Computed values

formula	case	functional	remark	result
(110)-oriented Si slab with one Si-H bond per top atom, to which 0.8 HF per nm² is then added	recoil ejection of F from the surface, PKA: outermost F with 1 F–Si bond to the surface, direction: outward normal, cell: 1.25 nm², temperature: 0 K	PBEsol on r2SCAN geometries	the same calculation in r2SCAN missed its lab check on differences between elements' cohesive energies	ΔE for removal of neutral F to infinity (all atoms frozen) 6.42 eV
amorphous HfO2 loaded with 7.5 nm⁻² HBr, starting from the bare surface	recoil ejection of HfBr3 from the surface, outward normal recoil direction for the entire HfBr3 unit, held by 2 Hf-Br and 1 Hf-O bonds to the surface, Hf 1.29 Å below the uppermost atom, 1.19 nm² slab at 0 K	HSE06 on r2SCAN geometries	not checked against measurements; a learned potential made the glass	ΔE for removal of neutral HfBr3 to infinity (all atoms frozen) 6.89 eV
clean Al(111) + 14.5 O/nm²	recoil ejection of Al from the surface, Al pushed directly away from the surface along its normal, 9 Al-Al and 3 Al-O bonds holding it, 0.72 Å beneath the uppermost atom, 0.83 nm² cell at 0 K	RPBE on r2SCAN geometries	the same calculation in r2SCAN missed its lab check on differences between elements' cohesive energies	ΔE for removal of neutral Al to infinity (all atoms frozen) 6.62 eV
a-InGaZnO4 with each replaced O exchanged for 2 F, 7.7 per nm², starting from the bare surface	recoil ejection of In from the surface, In launched straight out along the surface normal, 2×In-O + 4×In-F bonds, 1.78 Å under the highest atom, A = 1.16 nm², T = 0 K	RPBE on r2SCAN geometries	not checked against measurements; a learned potential made the glass	ΔE for removal of neutral In to infinity (all atoms frozen) 11.73 eV
hydrogen-terminated germanium (100) in the 2×1 reconstruction (one H at each end of every dimer)	recoil ejection of H from the surface, PKA: outermost H with 1 H–Ge bond to the surface, direction: outward normal, cell: 1.28 nm², temperature: 0 K	PBEsol on r2SCAN geometries	the same calculation in r2SCAN missed its lab check on differences between elements' cohesive energies	ΔE for removal of neutral H to infinity (all atoms frozen) 3.15 eV